Simulation summary

Formula  Case  Functional  Remark  Effective correlation energy U [eV]
interstitial O in amorphous InGaZnO4 of low density (5.53 g/cm³)  at a site where it rests at charge 0 as a peroxide ion, with O bonded to Ga at 1.87 Å, Zn at 1.95 Å, and O bonded to Zn at 1.96 Å, Zn at 2.19 Å  HSE06 (relaxed in HSE06)  a learned potential made the glass; not checked against measurements, and a related check on crystals missed; one site in one model; includes a lasting rearrangement of the glass; the glass itself moved as HSE06 relaxed it  0.31